First-principles data

At the scalar-relativistic Hartree-Fock level, the Ne–Pt pair (neutral atoms, isolated) (head-on impact, CM-frame energies, lowest electronic state obtained) (remark: not checked against measurements) shows a minimum approach distance at an energy of 300 eV of 0.741 Å, a minimum approach distance at an energy of 1000 eV of 0.524 Å and a minimum approach distance at an energy of 3000 eV of 0.3585 Å.
At the CCSD(T)//ωB97X-D3(BJ) level, dissociative electron attachment to gas-phase BH(CO) yielding H⁻ and B(CO) (remark: not checked against measurements) shows a minimum energy thermochemically required for the reaction at 0 K of 3.63 eV.
At the r2SCAN+SOC + Boltzmann transport level, Pd2B (Pnnm) (remark: the same calculation in r2SCAN missed its lab check) shows an a-axis phonon-limited resistivity at 295 K of 10.5 micro-ohm cm, a b-axis phonon-limited resistivity at 295 K of 7.86 micro-ohm cm, a c-axis phonon-limited resistivity at 295 K of 23.1 micro-ohm cm and an average electrical resistivity over crystal directions at 295 K, phonon scattering only of 11.3 micro-ohm cm.
According to HSE06 hybrid DFT, As_N in β-Si₃N₄ (P6₃/m, no. 176) (charge +1, spin 1/2, on the N site with 3 Si at a mean 1.73 Å, about C3h symmetry, nucleus: Si with 4 N at 1.72 to 1.74 Å, 3.98 Å from the atom with the most spin, mean of 6 alike) (remark: this charge is never the stable one) has a ∫(ρ↑ − ρ↓) dV over the atom's Voronoi cell of 0.000 electrons.
According to ωB97M-V//ωB97X-D3(BJ), dissociative electron attachment to gas-phase TaO(NH₂)₂ yielding O⁻ and Ta(NH₂)₂ (remark: not checked against measurements) has a minimum energy thermochemically required for the reaction at 0 K of 6.62 eV.
At the r2SCAN meta-GGA level, N_Si in C40 MoSi₂ shows a N–Si nearest-neighbour bond length for charge -1 of 1.72 Å, a magnitude of the N displacement from its lattice site for defect charge -1 of 1.20 Å, a N–Si nearest-neighbour bond length for charge -5 of 1.74 Å and a magnitude of the N displacement from its lattice site for defect charge -5 of 1.74 Å.
At the HSE06 + transition-state theory with r2SCAN prefactors level, H_i in amorphous InGaZnO₄ (168-atom model no. 6) (remark: a learned potential made the glass; the activation energy is too high, to judge by measurements) shows a common logarithm of the defect's diffusion coefficient in cm² s⁻¹, charge state +1, 100 °C of -19.9, a common logarithm of the defect's diffusion coefficient in cm² s⁻¹, charge state +1, 200 °C of -16.0, a common logarithm of the defect's diffusion coefficient in cm² s⁻¹, charge state +1, 300 °C of -13.5 and a common logarithm of the defect's diffusion coefficient in cm² s⁻¹, charge state +1, 400 °C of -11.7.
According to PBEsol + Boltzmann transport with a constant mean free path, LuIr3B2 (P6/mmm) (r2SCAN structure) (remark: the same calculation in r2SCAN missed its lab check; the mean Hall coefficient's sign depends on the scattering that is assumed; so anisotropic that a polycrystal's value can lie far from the mean) has an ordinary low-field Hall coefficient RH for B ∥ a at 295 K (negative for electrons) of 0.975 ×10⁻¹⁰ m³/C, a low-field ordinary Hall coeff. (295 K, B ∥ c, n-type negative) of -6.83 ×10⁻¹⁰ m³/C and a direction-averaged initial slope dρ_H/dB of the ordinary Hall resistivity at 295 K (negative if electron-like) of -1.63 ×10⁻¹⁰ m³/C.